Q: What does HSE06 give for an As_{Bi} center in monoclinic ordered Cs₀.₅K₀.₅PbBi (Cm, #8) (1 of 12 replaced)?
A: The density of states within about 0.4 eV of the Fermi level is 0.056 states/eV per atom.